{"compound": "Mo3WRh8", "space_group": "Cm", "method": "PBEsol", "bulk modulus [GPa]": 306}
{"compound": "Ba2OHI", "space_group": "C2/m", "method": "HSE06", "theoretical smallest direct gap [eV]": 4.594}
{"compound": "Ca4BiAsO", "space_group": "Cmcm", "method": "EV93", "electron effective mass [electron masses]": 0.26}
{"compound": "Lu2AlGaC2", "space_group": "Pm", "method": "r²SCAN", "volume [Å³ per atom]": 15.1}
{"compound": "Fe5Ir4", "space_group": "I4/mmm", "method": "MACE-MPA-0 (machine-learned potential)", "remark": "without LO-TO splitting", "highest zone-center phonon [cm⁻¹]": 216}
{"compound": "H-type La2Si2O7", "system": "neutral lanthanum vacancy (V_La) (site 2 of 4), 44-atom cell, from the pure elements", "method": "PBEsol", "formation energy [eV]": 14.15}
{"compound": "Y2RhPt5", "space_group": "Pbam", "system": "neutral Pt-on-Y antisite, 32-atom cell, from the pure elements", "method": "BLYP", "remark": "doubtful: it includes the strain energy of another functional's geometry", "formation energy [eV]": 3.67}
{"compound": "Pt2Si", "space_group": "P-62m", "system": "Al substituting for Pt (11-fold site), 5.56% Al", "method": "PBEsol", "density of states within about 0.4 eV of the Fermi level [states/eV per atom]": 0.197}
{"compound": "PbMnBr4", "space_group": "P2/m", "method": "LDA", "magnetic moment [μB per atom]": 0.83}
{"compound": "Mg3Gd", "space_group": "Fm-3m", "system": "(110) surface, 7.7 Å film", "method": "PBEsol", "remark": "not the ground state; doubtful", "density of states within about 0.2 eV of the Fermi level [states/eV per atom]": 1.310}
{"compound": "Zn7S3Te4", "space_group": "Imm2", "system": "neutral sulfur vacancy (V_S) (site 2 of 2), 28-atom cell, from the pure elements", "method": "PET-OMAD-S+D3(BJ) (machine-learned potential)", "formation energy [eV]": 3.73}
{"compound": "HfTaMn2", "space_group": "P4/mmm", "method": "PBEsol", "elastic constant C12 [GPa]": 123.1, "elastic constant C13 [GPa]": 120.6, "elastic constant C33 [GPa]": 388.6, "elastic constant C44 [GPa]": 68.74, "largest spin moment on one atom [μB]": 0.258, "Poisson's ratio (Hill average)": 0.312}